Compound, Symmetry, Case, Method, Remark, Result
intermetallic HfZr2Ga2, "P4/mbm, No. 127", "(100)-oriented surface, film thickness 10.8 Å", r2SCAN+rVV10, -, surface energy γ 2.43 J m-2
CsRbPtC2, P3m1, "(11-20) surface, 11.0 Å film", PBEsol, -, calculated band gap Eg 0.95 eV
intermetallic Y2Hf2Ir3, "R-3m, No. 166", "(10-11)-oriented surface, film thickness 11.7 Å", PBEsol, -, surface energy γ 1.97 J m-2
PdZn2F6, P-31m, "neutral Pd interstitial, 27-atom cell", r2SCAN, -, largest host-atom relaxation distance 2.203 Å
TaWMo4Al2, R-3m, "(11-20) surface, 4.4 Å film", HSE06, -, work function 4.50 eV
intermetallic CaCu4Zn2, -, "slab model of the (101) surface, ~8 Å thick, indexed on the ordered crystal's axes", HSE06, -, D(E) averaged from about 0.2 eV below to about 0.2 eV above EF 0.358 states/eV per atom
Ni2SeTe2, "P-1, No. 2", -, PET-OMat-S (machine-learned potential), -, lowest zone-centre optic mode frequency (negative when imaginary) 41.41 cm^-1
intermetallic MgHf2Zr, "P4mm, No. 99", "(110)-oriented surface, film thickness 4.4 Å", PET-OMAD-S (machine-learned potential), -, surface energy γ 1.34 J m-2
intermetallic Au4In4Sn3Bi, "Pm, No. 6", -, r2SCAN, -, bulk elastic modulus 56 GPa
intermetallic Ti2WAl, "P4/mmm, No. 123", "zinc substituting for aluminum, site fraction 1/8", PBEsol, -, D(E) averaged from about 0.4 eV below to about 0.4 eV above EF 0.700 states/eV per atom
RuFeSi (ruthenium iron silicide), "Cmcm, No. 63", "(100)-oriented surface, film thickness 3.8 Å", PBEsol, -, spin polarisation of the electronic states near the Fermi level 0.54 %; largest atomic spin magnetic moment 1.893 μB
Hf3S3Se5Ti, "Pm, No. 6", "two-dimensional (2D) nanosheet, 1 ML", r2SCAN+D3(BJ), -, cleavage energy 0.35 J m-2
Hf5MoSi4, P4/m, -, LDA, -, D(E) averaged from about 0.4 eV below to about 0.4 eV above EF 0.473 states/eV per atom
Ta4NbC4 (tantalum niobium carbide), "I4/m, No. 87", "(001)-oriented surface, film thickness 4.4 Å", LDA, -, D(E) averaged from about 0.2 eV below to about 0.2 eV above EF 0.502 states/eV per atom
RbPdF6 (rubidium palladium fluoride), -, "slab model of the (11-20) surface, roughly 8 angstroms thick, using the ordered phase's crystallographic axes, outermost fluorine atoms replaced by bromine", HSE06, "doubtful: the average over energy may be far from the value at the Fermi level itself, and can even change the other way", D(E) averaged from about 0.2 eV below to about 0.2 eV above EF 0.567 states/eV per atom
AsGe3LaRh6, "P-6m2, No. 187", "bismuth substituting for germanium, site fraction 1/9", PBEsol, -, ΔE_sub 1.89 eV
intermetallic Au4Sn2Bi3, "C2/m, No. 12", "(110)-oriented surface, film thickness 7.9 Å", vdW-DF-cx, -, work function 4.42 eV
Ba4NiSbO8, Cmmm, "neutral O vacancy (next to 1 Sb), 28-atom cell, from the pure elements", r2SCAN, -, formation enthalpy 3.81 eV
S2Sb, -, "bismuth substituting for sulfur (next to 1 Sb) in a sheet, site fraction 1/20", r2SCAN, -, total spin moment per cell 1 μB; largest atomic spin magnetic moment 0.233 μB
GeMn6Si3, "R3m, No. 160", -, r2SCAN, -, mass per unit volume 5.723 g cm⁻³; average nearest-neighbor distance ⟨dNN⟩ 2.464 Å; cell length a 5.094 Å; length of lattice vector c 18.85 Å; mean nearest-neighbour (NN) distance of germanium for a coordination number of 6 2.479 Å; mean nearest-neighbour (NN) distance of silicon for a coordination number of 6 2.518 Å
NbWB (niobium tungsten boride), "Cmcm, No. 63", -, PBEsol+DMFT, -, largest persistent d-electron local moment in the paramagnet 0.000 μB; max. instantaneous d moment 1.682 μB; quasi-particle mass in units of the bare band mass 1.034
intermetallic Mg2Pt3Pd8, "P-1, No. 2", "(010)-oriented surface, film thickness 17.7 Å", r2SCAN+SOC, -, work function 4.42 eV
Br2ClCs3, "P-3m1, No. 164", "neutral cesium vacancy (next to 3 Br and 3 Cl), 24 atoms per supercell, pure elements as reference", PBEsol+D3(BJ), doubtful: it includes the strain energy of another functional's geometry, formation enthalpy 5.25 eV
Br4CsSTa, "C2, No. 5", "(100)-oriented surface, film thickness 5.6 Å", PBEsol, -, electron affinity 4.53 eV
AlGaSSe, "P3m1, No. 156", "two-dimensional (2D) nanosheet, 4 monolayers", vdW-DF3-opt1, doubtful, valence band maximum below the vacuum level 3.83 eV
AsIn2N, "Pmc2_1, No. 26", "(110)-oriented surface, film thickness 10.1 Å", r2SCAN, -, electron affinity 4.51 eV
intermetallic Y6NiSn2, "P-62m, No. 189", "germanium substituting for tin, site fraction 1/6", vdW-DF2, doubtful: it includes the strain energy of another functional's geometry, ΔE_sub -0.17 eV
BaSrRu2O6 (barium strontium ruthenium oxide), "I-42m, No. 121", "(100)-oriented surface, film thickness 5.6 Å", HSE06, doubtful, calculated band gap Eg 1.00 eV
Ba8CaSe3Te6, "P31m, No. 157", -, r2SCAN+D4, -, electron effective mass m* 0.40 m_e
Al7As2P6Si, "Imm2, No. 44", dopants far apart, WC, -, calculated maximum bandgap in the neighbourhood of the Fermi energy 1.196 eV; calculated E_gap (HOMO-LUMO) 0.000 eV
NaBaTa2O6 (sodium barium tantalum oxide), "Cmmm, No. 65", -, r2SCAN, -, cell length a 8.037 Å; b 8.037 Å; length of lattice vector c 4.033 Å
CuO3Si, "Pmma, No. 51", "tellurium substituting for copper, site fraction 1/8", HSE06, not the ground state, calculated E_gap (HOMO-LUMO) 0.260 eV; total spin moment per cell 5 μB; largest atomic spin magnetic moment 0.767 μB